YGa3 (space group P6_3/mmc, no. 194), partner: Al(001) by r2SCAN+rVV10 → Wad on Al(001) (r²SCAN+rVV10) 1.74 J/m²